Computed values

[HSE06-D3//r2SCAN+rVV10] Cl2 adsorbate on non-crystalline SiO2 with an areal density of 4.1 Si-CH3 groups per nm², coverage 0.69 per nm², reacted: split into CH3Cl (with CH3 from the surface, unbound) and Cl (on Si), 1 Cl-Cl bond opened (remark: not checked against measurements; one small patch, and a learned potential made the glass; other products may be lower): reactive adsorption energy from the gas (negative if exothermic) = -3.64 eV
[PBEsol on HSE06 geometries] monoclinic ZrO2 (space group P21/c), interstitial F next to interstitial H, charge +1, spin 1/2, about C1 symmetry, nucleus: O with 3 Zr at 2.07 to 2.18 Å and 1 O at 2.25 Å, 2.25 Å from the atom with the most spin: isotropic ¹⁷O HFCC = -38.0 MHz, ¹⁷O anisotropic HFCC A_aniso (A∥ = A_iso + 2A_aniso) = -38.2 MHz, C_Q(¹⁷O) = -3.60 MHz, integrated spin magnetization in the atom's Voronoi volume = 0.242 electrons